Calculated properties

- clean Si(111) 2×2 adatom reconstruction, band of the Si-H stretch of SiH bonded to three Si (one mode per cell) at the reacting site after the step SiH2Cl2(g) → SiHCl2* + H* (at an adatom and the nearest rest atom (bare Si and bare Si)), 1.5 nm² cell: GGA-PBEsol (remark: the product may have lower forms) harmonic normal-mode frequency 2099 cm⁻¹
- hydroxylated m-HfO2(-111) with 2.3 terminal and 2.3 bridging OH groups per nm², band of the O-H stretch of hydrogen-bonded OH bonded to two Hf (3 modes per cell) at the reacting site before the step O-H* + TiCl4 → O-TiCl3* + HCl, 1.3 nm² cell: rev-vdW-DF2 average length of the stretching bonds 1.012 Å
- Si(SiH3)F2-H + CH3COOOH + HF reaction in water oxidizing the Si-H bond (silicon cluster model), 3 further explicit waters, etchant at 1 mol/L, its parts already together, multistep oxidation: r2SCAN-D4/SMD//B3LYP-D4 (remark: this method missed its lab check) G(reactant complex) − G(separated reactants) at 25 °C 21.6 kJ mol⁻¹, ΔG(INT) vs. separated reactants (adduct, 25 °C) 24.6 kJ mol⁻¹, Gibbs free energy change from the separate reactants to transition state 2 (O–H bond formation, Si–H and O–O bond rupture, H transfer) at 25 °C 26.9 kJ mol⁻¹, G(product complex) − G(separated reactants) at 25 °C -439.8 kJ mol⁻¹
- zinc blende SiC, Ca(C), charge +2, Ca relaxed off the site, no free-carrier scattering, 1e20 defects/cm³, 300 K, relaxation-time approximation: PBEsol (partly with r2SCAN force constants) + T-matrix and Boltzmann transport (remark: the same calculation in r2SCAN missed its lab check on dopants that give free carriers; the defect's scattering is probably a little low; may not be converged in the phonon mesh; from a small supercell, whose images affect the defect strongly) frequency below which phonons carry 50% of the heat 1.8 THz, MFP below which phonons contribute 50% of the lattice thermal conductivity 3200 nm
- the reaction SiH2CH3* → CH3* + SiH2* on Si/Ti-terminated Ti5Si3(0001): harmonic transition-state theory on optB88-vdW//rev-vdW-DF2 (remark: the same calculation in rev-vdW-DF2 missed its lab check on barriers; the program warned about an electronic state) lg(k_fwd/s⁻¹) at 200 °C -1.1, lg(k_fwd/s⁻¹) at 300 °C 1.6, lg(k_fwd/s⁻¹) at 400 °C 3.4, log10 of the reverse rate constant in s⁻¹ at 300 °C, per site at unit coverages 0.4
- acetylacetone (enol) adsorbed on fluorinated wurtzite ZnO(0001), with 5.6 bridging F per nm², coverage 0.92 per nm², intact: r2SCAN+rVV10 (remark: the slab has an unscreened polarization field; a bond of the surface opens) shortest interfacial O-Zn bond, adsorbate O to substrate Zn 2.06 Å, smallest H-acceptor separation among adsorbate-donated O-H···F hydrogen bonds 1.21 Å, largest change in d(O–H) from the free to the adsorbed molecule 0.099 Å, largest adsorption-induced change in C-C bond length -0.019 Å, largest change in d(C–O) from the free to the adsorbed molecule 0.018 Å
- a single Pb adatom on Ti(0001): GGA-PBEsol (remark: the program warned about an electronic state) shortest adatom–Ti bond length at the saddle point of the hop with the lowest activation energy 2.79 Å, height above the topmost atom of the clean surface at the saddle point of the lowest-barrier hop 2.31 Å, size of the adatom's Hirshfeld spin moment at the activated state of the easiest hop 0.01 μB
- silanol-terminated SiO2 (α-cristobalite, (101) face) with 4.9 single ≡Si–OH sites per nm², C atom (in C8H23OSb2Si2; bonded to 3 H and Si; one of 6 alike) of the adsorbed product of the step O-Sb(OEt)2* + Sb(SiMe3)3 → O-Sb(OEt)(Sb(SiMe3)2)* + SiMe3(OEt) (earlier: Sb(OEt)3 binds at O-H and loses OEt as EtOH), coverage 0.61 per nm²: PBEsol ΔSCF on r2SCAN+rVV10 geometries (remark: not checked against measurements; the product may have lower forms; less sure, as electrons probably drifted into a level that the hole pulls down) core-level C 1s binding-energy shift (relative to C bonded to 3 H and Si in gaseous Sb(SiMe3)3) 0.29 eV
- ordered inverse spinel Zn2SnO4 (P4_122), Na(Sn): HSE (remark: the host's gap may be too narrow) (0/−) charge transition level above the VBM 1.78 eV, (0/−) charge transition level below the CBM 1.53 eV, (−/3−) charge transition level above the VBM 2.10 eV, (−/3−) charge transition level below the CBM 1.21 eV
- cubic Y2O3 (Ia-3), Ca on Y's site next to F on O's site, charge -1, spin 1/2, on the Y site with 6 O at a mean 2.28 Å, about C1 symmetry, nucleus: Y with 5 O at 2.23 to 2.35 Å and 1 F at 2.34 Å, with the most spin: r2SCAN on HSE06 geometries N↑ − N↓ in the atom's Voronoi cell 0.149 electrons
- an O vacancy with added S near the interface of amorphous SiO2 on amorphous InGaZnO4, 3.3 Å into the amorphous InGaZnO4 from interface 1: HSE (remark: one site in one model) total spin moment in charge state +1 1 μB, length of the shortest bond formed by the S atom, with Ga, charge state +1 2.285 Å, IAO charge of the S atom, charge state +1 -0.35 e, maximum on-site spin moment from Hirshfeld partitioning, on S, charge state +1 0.41 μB
- amorphous multicomponent oxide with In, Ga and Zn cations in a mole ratio of 3:2:1, O atom (bonded to 3 In; 2.97 Å from the defect) at an O vacancy (charge 0; the missing O was bonded to 1 In, 1 Ga and 1 Zn; nearest metals Zn at 1.5 Å, Ga at 1.7 Å, In at 2.5 Å, In at 3.1 Å and Ga at 3.4 Å): LAK on r2SCAN geometries (remark: such values missed their lab check; a learned potential made the glass) electric quadrupole coupling constant C_Q of the O-17 nucleus 5.22 MHz
- diamond-cubic Ge, Pt(Ge), at the measured lattice, charge +1, spin 1/2, about C3v symmetry, nucleus: Ge with 4 Ge at 2.45 Å, 8.05 Å from the atom with the most spin, mean of 3 alike: PBEsol on HSE06 geometries (remark: sensitive to the k-mesh; rough, as it's sensitive to the k-mesh; the isotropic part lacks core polarization) ⁷³Ge isotropic HF parameter a -8.16 MHz, ⁷³Ge anisotropic hf coupling A_aniso (A∥ = A_iso + 2A_aniso) -0.24 MHz
- a single Sb adatom on bare cubic TaN(100), distorted: RPBE (remark: the same calculation in r2SCAN+rVV10 missed its lab check on barriers; a soft, vacancy-free slab, unlike the real crystal) hopping diffusion barrier along the second easiest direction 0.425 eV
- single Ti adatom on 3%-biaxially-tensile-strained monolayer WSe2: transition-state theory on rev-vdW-DF2 with r2SCAN+rVV10's prefactor (remark: the same calculation in r2SCAN+rVV10 missed its lab check on barriers; a closer site of lower spin may have been missed) hop frequency per pathway in the easiest direction at 25 °C 23000 s⁻¹, hop frequency per pathway in the easiest direction at 100 °C 1.3e+06 s⁻¹, hop frequency per pathway in the easiest direction at 250 °C 1.3e+08 s⁻¹, hop frequency per pathway in the easiest direction at 400 °C 1.6e+09 s⁻¹
- O/Ir(111) with 5.2 O atoms nm⁻² adsorbed on the originally clean surface, reaction O(g) → O(surface), 0.76 nm² cell: r2SCAN+rVV10 (remark: this method missed its lab check) coverage-averaged reaction energy, 0 → this coverage -4.73 eV
- perovskite (CaTiO3)_8 containing 2 Ca-site Na and 2 Ti-site Ta, one quasi-random cell, stress-free, space group P1, pseudocubic axes a ≤ b ≤ c: PBEsol on r2SCAN+rVV10 geometries (remark: not checked against measurements) avg. Na Born effective charge (BEC, aa component) 1.12 e, average Na Born charge Z* parallel to b 1.12 e, mean Born effective charge Z*cc of Na 1.08 e, avg. Ca Born effective charge (BEC, aa component) 2.40 e, average Ca Born charge Z* parallel to b 2.41 e, mean Born effective charge Z*cc of Ca 2.49 e
- AlH(CH3)2* → Al(CH3)2* + H* on Cl-precovered Al/Ir-terminated IrAl(110) (7.8 Cl/nm²), 1.02 nm² cell: optB88-vdW//rev-vdW-DF2 (remark: the same calculation in rev-vdW-DF2 missed its lab check on clean surfaces' barriers; the saddle has no imaginary mode on a rigid slab; the layer rearranges into a higher form than its reference, and a lower one may exist; any barrier to entering the layer is left out; the saddle is mainly another motion than the bond's breaking) apparent activation energy relative to the gas-phase reactant -1.62 eV
- amorphous In-Ga-Zn oxide (In:Ga:Zn = 2:1:1), O atom (bonded to 2 In, 1 Ga and 1 Zn; 3.38 Å from the defect) at an O vacancy with one H 2.6 Å away (charge -1; as H on metal; the missing O was bonded to 1 In, 1 Ga and 2 Zn; the metals nearest to the vacant site are Ga at 1.6 Å, In at 1.7 Å, Zn at 2.2 Å, Zn at 2.3 Å and Zn at 3.6 Å): r²SCAN (remark: such values missed their lab check; a learned potential made the glass; metals trap two of the electrons, and in HSE06 such forms are almost never as stable as charge +1) electric quadrupole coupling constant C_Q of the O-17 nucleus -1.55 MHz, η (EFG) 0.62
- luzonite-type Ga0.75Al0.25As, K(i), an ordered alloy: r²SCAN nearest-neighbour K–Ga distance, charge state +1 2.71 Å
- reaction [Ag(C2H7NO)(H2O)]⁺ + C2H7NO ⇌ [Ag(C2H7NO)2]⁺ + H2O in aqueous solution, ligand, in any protonation state: ethanolamine: DLPNO-CCSD(T)/CBS//B3LYP-D4 plus ωB97M-V/SMD solvation with no outer waters (remark: the same calculation in ωB97M-V/SMD missed its lab check; the method's mean absolute error on like measurements is 9.5 log units) log stability constant (log₁₀ K) at 25 °C 6.5
- cubic ordered AlSb0.75As0.25 (P-43m), Zn(i), an ordered alloy, in the growth that favours it most, with chemical potentials relative to the elements of 0 eV for Zn: r2SCAN+rVV10 with HSE06 band edges (remark: a lower state may be missing; not checked against measurements) defect formation energy at the valence band maximum (q = +2) 0.54 eV, defect formation energy at the valence band maximum (q = +1) 0.78 eV, defect formation energy at the valence band maximum (q = 0) 1.54 eV, defect formation enthalpy with the Fermi energy at midgap 1.49 eV
- gaseous BCl2(NHtBu), name: (tert-butylamino)dichloroborane: binary-encounter-Bethe (BEB) theory on Hartree-Fock orbitals with an ωB97M-V threshold (remark: this method missed its lab check) σ_max (total electron-impact ionization) 19.8 Å²
- amorphous Ga2O3, Ga atom (with a share of the trapped electrons; neighbours O at 1.91, 2.01, 2.01, 2.09 and 2.13 Å; nearest metal Ga at 2.73 Å; 1.72 Å from the defect) at an O vacancy (charge 0; the missing O was bonded to 4 Ga; nearest metals Ga at 1.2 Å, Ga at 1.7 Å, Ga at 2.2 Å, Ga at 2.5 Å and Ga at 3.5 Å): r²SCAN (remark: a learned potential made the glass) excess s-electron population in the atomic sphere over that of the same atom in the absence of the defect 0.05
- m-ZrO2, C(O), on the O site with 3 Zr neighbours at a mean 2.09 Å, net spin 2 μB at charge +2 and 1 μB at charge +1, in a metastable form at charge +1: r²SCAN (remark: one charge is never the lowest (negative U); the spin is unsure; the host also self-traps holes; such energies were too low in their lab check) vertical PL energy, valence band hole captured by the defect at q = +1 1.30 eV, vertical valence-band-to-defect transition energy, initial charge +2 3.23 eV
- hydroxylated α-Al2O3(0001) slab carrying 15.3 bridging OH groups per square nanometer of surface, C atom (in a molecule with no bond to the surface; bonded to H, 2 C and Co; one of 5 alike) of intact adsorbed CoCp(CO)2, coverage 0.73 per nm²: PBEsol ΔSCF on r2SCAN+rVV10 geometries (remark: its lab check passed, but had no case like this) BE(C 1s) relative to E_vac of the surface prior to adsorption (single-line experimental calibration) 290.08 eV
- isolated GaN(10-10) slab of 6 cation planes built from the P6_3mc wurtzite phase, 2×1 cell, bare, doped with 1 In for Ga per 33 Å² cell, dopants in the outermost cation layer: r2SCAN on r2SCAN+rVV10 geometries (remark: the same calculation in r2SCAN+rVV10 missed its lab check) energy change on moving In from the film's middle to the site, negative if favorable -0.246 eV per In
- Y:HfO2 (polar Pca2_1, 12.5% cation substitution, dopants clustered on adjacent sites, compensating vacancies on 3.12% of O sites), stress-free, Hf28Y4O62 cell, uniform polarization reversal through the tetragonal structure: GGA-PBEsol (remark: the same calculation in r2SCAN+rVV10 missed its lab check; real films switch at far lower fields) Ec (intrinsic, max. path slope, forward) 17.4 MV/cm, intrinsic coercive field from the maximum slope of the switching path, backward 5.9 MV/cm
- GaP (F-43m), Si on P's site at the perfect screw dislocation, Burgers vector 1/2⟨110⟩, line along ⟨110⟩, core structure: glide set, reconstructed with a double period, one defect per 15.4 Å of line: r²SCAN (remark: this method missed its lab check in Si) defect–dislocation interaction energy at defect charge q = -1, with attraction counted as positive 0.73 eV, defect–dislocation interaction energy at defect charge q = 0, with attraction counted as positive 0.84 eV
- product complex of the gas-phase ligand exchange TiH2CpCl + SiH4 → TiH3Cp + SiH3Cl, singlet: ωB97X-D3(BJ) Ti–H Mayer bond order (longer extra bond linking the reactants) 0.24, sum of Hirshfeld atomic charges Σq over the fragment from reactant 1 -0.11 e
- amorphous Si4O5N2, reaction Si-N + HCl → Si-Cl + H-N of one molecule with one Si-N bond, at one 1.73 Å bond picked as typical, with the attacked Si bonded to 2 O and 2 N, and the leaving N to 3 Si at angles of 123° and 125° to the bond: rev-vdW-DF2 on r2SCAN+rVV10 geometries (remark: the same calculation in r2SCAN+rVV10 missed its lab check on reaction energies; a learned potential made the glass; the attacked bond doesn't fully break) energy of the product minus that of the free molecule plus the empty glass 0.33 eV
- a layer of atomic O on the Ru(0001) surface, 10.5 O atoms/nm²: rev-vdW-DF2 (remark: this method missed its lab check on pure metals) mean adsorption energy per O atom, O taken from gaseous H2O minus H2, negative if exothermic -0.21 eV